Simulation summary

Th₂Si(P₂O₇)₃ (P6₃/m) by r2SCAN (remark: without LO-TO splitting) -> maximum zone-center phonon frequency (no LO-TO splitting) 1286 cm^-1